First-principles data

Calculations on Hf4Ru3Zn in P4/mmm (at 8 GPa) with MACE-MPA-0 (machine-learned potential) yield a mean atomic volume of 17 A^3/atom.
With HSE06, we obtain for orthorhombic In3B3PSb5 in Pmm2, No. 25 (remark: doubtful: it includes the strain energy of another functional's geometry) a ΔE_f of 0.7 eV atom⁻¹.
With r2SCAN, we obtain for tetragonal W5P4 in I4/m, No. 87 a lattice parameter along the a axis of 9.372 Å, a lattice constant c of 3.214 Å, a crystallographic density D_x of 12.27 g cm⁻³ and an average nearest-neighbour interatomic distance of 2.427 Å.
With r2SCAN, we obtain for rhombohedral MoNb2ZrB4 in R-3m, No. 166 a mean atomic volume of 12 A^3/atom.
With r2SCAN, we obtain for monoclinic In3Cd2ZnV in C2/m, No. 12 a mean atomic volume of 21 A^3/atom.
Calculations on tetragonal GaAlNi12Ta2 in I4/mmm, No. 139 with r2SCAN yield a DOS within ~0.4 eV of E_F of 0.363 states/eV per atom.
With rSCAN, we obtain for cubic NbAlPb2O6 in Fm-3m, No. 225 (in the Ba2AlNbO6 lattice) a directional harmonic mean hole mass ⟨1/m_h*⟩⁻¹ of 0.470 mₑ.
With r2SCAN, we obtain for tetragonal VNbO5 in P4/nmm, No. 129 (+2% [001] uniaxial strain) an average Poisson strain of -0.355 %.